First-principles data

DFT (r2SCAN) run on Sr2Ca2Mg2P2BiSb [Cm] finished: minimum optical phonon frequency ω_min at the Γ point (imaginary modes negative) = 48.15 cm^-1
DFT (LDA) run on RbCa4P2As [P4/mmm] finished: minimum optical phonon frequency ω_min at the Γ point (imaginary modes negative) = -28.59 cm^-1